- bare (100) face of TiN, TiCl4 adsorbed, cell footprint 1.16 nm²: RPBE//r2SCAN+rVV10 (remark: not checked against measurements) molecular ΔE_ads (negative for binding) -2.08 eV
- shorted parallel-plate capacitor made of (0001)-oriented WZ Zn0.67Mg0.33O and (111)-oriented, nitrogen-terminated TiN electrodes, 8-cation-layer film, minority cations ordered in zigzag chains, NaCl-type TiN electrodes strained to the film's lattice, monodomain, sharp interfaces: r2SCAN+rVV10 (remark: not checked against measurements; the electrode is strained by up to 6.1%; an electrode reconstructed; a band edge is near the Fermi level in r2SCAN+rVV10, so carriers may spill into the film) out-of-plane electric field Ez inside the film (negative if antiparallel to P) 4.6 MV/cm
- Ta2C (P-3m1): RPBE on rescaled r2SCAN geometries ΔHf -0.7 eV per atom; vs experimental value: Ta2C (hexagonal): formation enthalpy = -202.9 kJ/mol (298 K)
- bare W(110) versus amorphous SiO2 with 4.1 OH per nm², initial uptake of methoxo(methyl)bis(methylcyclopentadienyl)hafnium after the inhibitor acetic acid (100 Pa; a full layer wherever it stays), precursor at 10 Pa: transition-state theory on optB88-vdW//r2SCAN+rVV10 (no better than guessing on published processes) (remark: r2SCAN+rVV10 missed its lab check on sticking probabilities; first steps on ideal surfaces, not a film's selectivity; one patch of a glass that a learned potential made; the reference surface relaxed to a lower form; the slab has a lower form; this approach missed its lab check on selectivity; uptake on SiO2 may be too low; uptake on W(110) is rough) log10 of the uptake rate ratio of W(110) to SiO2 at 150 °C -41.8
- Co(iPr-amd) adsorbed on Co/Si-terminated CoSi(100), iPr-amd: N,N'-diisopropylacetamidinate: RPBE//rev-vdW-DF2 (remark: the same calculation in rev-vdW-DF2 missed its lab check) ΔE_form (ref. Co(s), CH4(g), NH3(g), H2(g)) 8.77 eV
- amorphous In-Ga-Zn oxide (In:Ga:Zn = 1:3:2), Ga atom (bonded to 4 O; 2.90 Å from the defect) at interstitial H (charge -1; as H on metal; nearest metals In at 1.8 Å, Zn at 2.0 Å, In at 2.8 Å, Ga at 2.9 Å and Zn at 3.2 Å): LAK on r2SCAN geometries (remark: such values missed their lab check; a learned potential made the glass; usually not the lowest form at this charge) nuclear quadrupole coupling constant C_Q of ⁷¹Ga 12.3 MHz
- diamond-cubic Ge, molybdenum on a lattice site: r²SCAN (remark: the spin is unsure) number of unpaired electrons in the 0 charge state 2, μ_Mo in the PAW sphere at defect charge state q = 0 1.77 μ_B
- amorphous phase of In-Ga-Zn-O with 4:1:1 cation stoichiometry, O atom (bonded to 3 In and 1 Ga at 1.92 to 2.35 Å), non-defective cell, melt-quench realization 4: HSE06 on r2SCAN geometries (remark: such values missed their lab check; a learned potential made the glass; the sign means little, as η is near 1) C_Q(¹⁷O) -3.33 MHz